First-principles data

## 3C-SiC (space group F-43m, no. 216), point defect Zn_C, charge +4, Zn relaxed off the site, like an interstitial beside a vacancy, no free-carrier scattering, 1e20 defects/cm³
PBEsol (partly with r²SCAN force constants) + T-matrix and Boltzmann transport results
remark: the same calculation in r2SCAN missed its lab check on dopants that give free carriers; from a small supercell, whose images affect the defect strongly
mean phonon-defect scattering rate from the mass change alone (2 THz): 0.31 ns⁻¹
mean phonon-defect scattering rate from the mass change alone (3 THz): 2.1 ns⁻¹
mean phonon-defect scattering rate from the mass change alone (4 THz): 9.9 ns⁻¹
mean phonon-defect scattering rate from the mass change alone (6 THz): 150 ns⁻¹
mean phonon-defect scattering rate from the mass change alone (8 THz): 95 ns⁻¹
mean phonon-defect scattering rate from the mass change alone (12 THz): 59 ns⁻¹